Simulation summary

According to r2SCAN, GaSb (P4₂/mnm, No. 136) has a theoretical band gap of 0.41 eV. When GaSb (zincblende, F-43m) is measured, the band gap is 0.73 eV (300 K).